Computed values

At the r²SCAN level, antiperovskite Sc3InC (Pm-3m) shows a solar absorptivity of the opaque material of 54 %, a daylight transmittance of a 10 nm film of 24 % and a mean interband ε″ (800–2500 nm) of 17.
According to r2SCAN+rVV10, Hg2GePo4 (I-4) has a solar absorptivity of the opaque material of 54 %, a daylight transmittance of a 10 nm film of 25 %, a spectral extent of optical hyperbolicity of 0.00 eV and a mean interband ε″ (800–2500 nm) of 11.
According to r²SCAN, Pb2OsO6 (P21/c) has a solar absorptivity of the opaque material of 58 %, a daylight transmittance of a 10 nm film of 58 %, a spectral extent of optical hyperbolicity of 0.00 eV and a mean interband ε″ (800–2500 nm) of 22.
According to r²SCAN, Ag2TeS3 (C2/c) has a solar absorptivity of the opaque material of 50 %, a daylight transmittance of a 10 nm film of 16 %, a spectral extent of optical hyperbolicity of 0.00 eV and a mean interband ε″ (800–2500 nm) of 11.
According to r2SCAN+rVV10, Sb4As2Se3 (C2/m) has a solar absorptivity of the opaque material of 40 %, a daylight transmittance of a 10 nm film of 16 %, a spectral extent of optical hyperbolicity of 0.18 eV and a mean interband ε″ (800–2500 nm) of 44.
At the r²SCAN level, LaAs2P (Pm) shows a solar absorptivity of the opaque material of 57 %, a daylight transmittance of a 10 nm film of 30 %, a spectral extent of optical hyperbolicity of 0.00 eV and a mean interband ε″ (800–2500 nm) of 13.
According to r2SCAN+rVV10, Sn6SeS5 (C2/m) has a solar absorptivity of the opaque material of 46 %, a daylight transmittance of a 10 nm film of 13 %, a spectral extent of optical hyperbolicity of 0.00 eV and a mean interband ε″ (800–2500 nm) of 18.
According to r²SCAN, Mg4InBi (P4/mmm) has a solar absorptivity of the opaque material of 49 %, a daylight transmittance of a 10 nm film of 12 %, a spectral extent of optical hyperbolicity of 0.00 eV and a mean interband ε″ (800–2500 nm) of 5.1.
At the r²SCAN level, matlockite-type EuOCl shows a solar absorptivity of the opaque material of 87 %, a daylight transmittance of a 10 nm film of 85 %, a spectral extent of optical hyperbolicity of 0.00 eV and a mean interband ε″ (800–2500 nm) of 2.2.
According to r²SCAN, TbAsS (Pnma) has a solar absorptivity of the opaque material of 55 %, a daylight transmittance of a 10 nm film of 36 %, a spectral extent of optical hyperbolicity of 0.00 eV and a mean interband ε″ (800–2500 nm) of 19.
At the r²SCAN level, Li6Sb2S7 (C2/m) shows a solar absorptivity of the opaque material of 74 %, a daylight transmittance of a 10 nm film of 67 %, a spectral extent of optical hyperbolicity of 0.17 eV and a mean interband ε″ (800–2500 nm) of 6.3.
At the r²SCAN level, Ca4C3S (P1) shows a solar absorptivity of the opaque material of 74 %, a daylight transmittance of a 10 nm film of 57 %, a spectral extent of optical hyperbolicity of 0.00 eV and a mean interband ε″ (800–2500 nm) of 5.6.
At the r2SCAN+rVV10 level, AuInZrTe3 (Cmcm) shows a solar absorptivity of the opaque material of 52 %, a daylight transmittance of a 10 nm film of 23 %, a spectral extent of optical hyperbolicity of 0.00 eV and a mean interband ε″ (800–2500 nm) of 14.
According to r2SCAN+rVV10, BaAgInBi2 (I-4m2) has a solar absorptivity of the opaque material of 50 %, a daylight transmittance of a 10 nm film of 20 %, a spectral extent of optical hyperbolicity of 0.00 eV and a mean interband ε″ (800–2500 nm) of 18.
According to r²SCAN, Sc2Cu2P3 (C2/m) has a solar absorptivity of the opaque material of 52 %, a daylight transmittance of a 10 nm film of 25 %, a spectral extent of optical hyperbolicity of 0.00 eV and a mean interband ε″ (800–2500 nm) of 18.
According to r²SCAN, NbGaAl2 (I-4m2) has a solar absorptivity of the opaque material of 49 %, a daylight transmittance of a 10 nm film of 19 %, a spectral extent of optical hyperbolicity of 0.00 eV and a mean interband ε″ (800–2500 nm) of 12.